formula & system & method & substrate deformation energy E_def,sub [eV] & adsorbate distortion energy [eV] & interaction energy between the deformed adsorbate and the deformed surface [eV] & E_ads,nl (nonlocal dispersion part of the adsorption energy) [eV] & change in vibrational zero-point energy (ZPE) due to adsorption [eV] & maximum harmonic frequency of the adsorbate [cm⁻¹] \\
\hline
SiH3(OH) adsorbed on α-cristobalite SiO2(101) with 4.9 single silanols per nm² & coverage 0.61 per nm², intact & r2SCAN+rVV10 & 0.24 & 0.02 & -0.99 & -0.12 & 0.06 & 3396 \\